Ga-Zn-O in the amorphous phase (Ga:Zn at. ratio 1:5), H atom (neighbours Zn at 1.64 Å (which has 3 O), Zn at 1.79 Å (3 O); nearest O at 2.49 and 2.67 Å) at an O vacancy holding one H (charge +1; as H on metal; the missing O was bonded to 5 Zn; nearest metals Zn at 1.9 Å, Zn at 2.3 Å, Zn at 2.3 Å, Zn at 2.4 Å and Zn at 2.7 Å) | DFT-r2SCAN (remark: such values missed their lab check, which had only other elements; a learned potential made the glass) | C_Q (e²qQ/h) of ²H 0.051 MHz | asymmetry ηQ of the quadrupole coupling tensor 0.53
interstitial H near the interface of ZrO2/SiO2 on Si(001), 1.0 Å into the amorphous ZrO2 from interface 3, the second interface of SiO2 with ZrO2, bonded to 1 O at charge +1, bonded to 2 Zr at charge -1 | DFT-HSE06 (remark: one site in one model; one charge is only metastable; the H stays a proton, with its electrons on the stack's own atoms; this method missed its lab check; includes rebonding) | total mass-weighted displacement, +1/0 6.1 amu^½ Å
In-Ga-O in the amorphous phase (In:Ga at. ratio 1:1), In atom (neighbours O at 2.06, 2.09, 2.17, 2.17 and 2.23 Å; nearest metal In at 3.09 Å; 2.61 Å from the defect) at an O vacancy (charge +2; the missing O was bonded to 3 In and 1 Ga; nearest metals In at 2.4 Å, In at 2.4 Å, Ga at 2.5 Å, In at 2.6 Å and Ga at 3.1 Å) | r2SCAN ΔSCF (remark: not checked against measurements; a learned potential made the glass; includes a lasting rearrangement of the glass; without the cell's charged background, about 0.2 eV higher per unit of positive charge) | In 3d core-level binding energy shift relative to the In average in the defect-free film 0.21 eV
Ru(0001), with a full layer of H in fcc hollows, Hf atom (in C12H33HfN4, which has no bond to the surface; bonded to 4 N) of reacted Hf(NEtMe)4 (turned into C12H33HfN4 (with H from the slab, with no bond to the surface)), coverage 0.63 per nm² | RPBE ΔSCF on r2SCAN+rVV10 geometries (remark: its lab check passed, but had no case like this; its calibration, in a metal, may not carry over; other products may be lower; a charge-transfer final state, so the main line may lie higher; less sure for a transition metal in a compound) | Hf 4f7/2 core-level binding energy (CLBE, Fermi-level reference, aligned to one measured peak) 16.11 eV